* Al4FeMn (space group P4/mmm, tetragonal): DFT-PBEsol N(E) within ~0.4 eV of E_F 0.522 states/eV per atom, spin polarization near the Fermi level -44.13 %, G_Hill 103.0 GPa, VRH Young's modulus 252.3 GPa, elastic stiffness c11 243.3 GPa, elastic stiffness c12 121.2 GPa
* AlMgY4Zn2 (space group P4/mmm, tetragonal), superlattice, 2/2 stacking: mBEEF N(E) within ~0.4 eV of E_F 0.695 states/eV per atom
* B2 MgLi (space group Pm-3m): TM N(E) within ~0.4 eV of E_F 0.414 states/eV per atom
* CoIr4NiSi4 (space group P-3m1, trigonal), superlattice, 1/1 stacking: hybrid DFT (HSE06) N(E) within ~0.4 eV of E_F 0.215 states/eV per atom, G_Hill 113.8 GPa, VRH Young's modulus 295.6 GPa, elastic stiffness c11 381.0 GPa, elastic stiffness c12 181.2 GPa, elastic stiffness c13 156.4 GPa
* CuHg2La (space group Cmcm, orthorhombic): DFT-PBEsol N(E) within ~0.4 eV of E_F 0.643 states/eV per atom
* AgAuCdCuSc4 (space group R-3m, rhombohedral), superlattice, 2/2 stacking: DFT-PBEsol N(E) within ~0.4 eV of E_F 0.924 states/eV per atom
* BaCaMgSr (space group P4mm, tetragonal), superlattice, 1/1 stacking: PBEsol+D3 N(E) within ~0.4 eV of E_F 1.170 states/eV per atom
* Cu2MgSe4Sn (space group P-42m, tetragonal): DFT (LDA) N(E) within ~0.4 eV of E_F 0.204 states/eV per atom